{"formula": "LiH3NI", "sg": "P21", "xc": "rev-vdW-DF2", "remark": "doubtful", "reciprocal of the direction-averaged inverse hole effective mass [m_0]": 1.068}
{"formula": "LuOBr (lutetium oxybromide)", "sg": "#59", "case": "lattice parameters set to ScOBr values", "xc": "r²SCAN+rVV10+SOC", "reciprocal of the direction-averaged inverse hole effective mass [m_0]": 0.747}
{"formula": "TiCu2MgSe4", "sg": "#82", "xc": "DFT-PBEsol", "remark": "doubtful", "reciprocal of the direction-averaged inverse hole effective mass [m_0]": 0.979}
{"formula": "LiSb3O8", "sg": "#14", "xc": "TASK", "remark": "doubtful", "reciprocal of the direction-averaged inverse hole effective mass [m_0]": 6.330}
{"formula": "CuBSSe", "sg": "#9", "xc": "TASK", "reciprocal of the direction-averaged inverse hole effective mass [m_0]": 0.453, "median photon energy hν for optical transitions [eV]": 6.343}
{"formula": "ordered Ga0.75Al0.125In0.125As0.875Sb0.125", "sg": "#8", "case": "-1.5% strain along the [001] axis, no transverse cell relaxation", "xc": "LAK", "reciprocal of the direction-averaged inverse hole effective mass [m_0]": 0.214}
{"formula": "PdK2Se2", "sg": "#36", "case": "lattice parameters set to K2PdS2 values", "xc": "revTPSS", "remark": "doubtful", "reciprocal of the direction-averaged inverse hole effective mass [m_0]": 2.647}
{"formula": "AlCdAgTe3", "sg": "#8", "case": "+1.6% (001) biaxial strain", "xc": "MS0", "remark": "doubtful", "reciprocal of the direction-averaged inverse hole effective mass [m_0]": 0.250}